## monoclinic strontium iron fluoride (Sr₅Fe₃F₁₉) (Cc)
r2SCAN+U results
formation energy: -3.54 eV per atom

## Y6In2O (Fm-3m)
DFT-r2SCAN results
formation energy: -0.99 eV per atom

## rhombohedral SrPaB₂O₆ (R-3)
DFT-r2SCAN results
formation energy: -3.16 eV per atom

## trigonal Bi₂Pb₅Po₂S₆ (P-3m1)
r2SCAN+rVV10 results
formation energy: -0.53 eV per atom

## cubic neodymium copper antimonide (Nd₃Cu₃Sb₄) (I-43d)
DFT-r2SCAN results
formation energy: -0.89 eV per atom

## Ta3Pt (Pm-3n)
DFT-r2SCAN results
formation energy: -0.46 eV per atom

## P4O6Se (P21/c)
r2SCAN+rVV10 results
formation energy: -1.52 eV per atom

## tetragonal barium calcium niobium oxide (Ba₈Ca₃Nb₅O₂₄) (I4/mmm)
DFT-r2SCAN results
formation energy: -3.17 eV per atom

## BiMoO4Cl (C2/m)
DFT-r2SCAN results
formation energy: -1.78 eV per atom

## tetragonal palladium zinc silicide (Pd₆ZnSi) (I4/mmm)
DFT-r2SCAN results
formation energy: -0.40 eV per atom

## tetragonal intermetallic Fe₃Al₅ (P4/mmm)
DFT-r2SCAN results
formation energy: -0.22 eV per atom

## Sc5MgAl4 (P4/mmm)
DFT-r2SCAN results
formation energy: -0.39 eV per atom

## hexagonal intermetallic Mg₂Ni₃Zn (P6₃/mmc)
DFT-r2SCAN results
formation energy: -0.21 eV per atom

## tetragonal francium gold hydride (FrAuH₃) (I4/mmm)
DFT-r2SCAN results
formation energy: -0.23 eV per atom

## YZrIr2Ga4 (Amm2)
DFT-r2SCAN results
formation energy: -0.79 eV per atom

## monoclinic intermetallic LaRuAl₁₁ (C2/m)
DFT-r2SCAN results
formation energy: -0.32 eV per atom